Calculated properties

At the rev-vdW-DF2 level, w-BN shows an energy relative to the P63/mmc phase of 14.20 meV per atom. According to PET-OMat-S (machine-learned potential), zinc-blende CGe (remark: doubtful: it includes the strain energy of another functional's geometry) has an energy relative to the P63/mmc phase of -458.8 meV per atom. According to MACE-MPA-0 (machine-learned potential), R8 Ge has an energy relative to the P63/mmc phase of 132.9 meV per atom.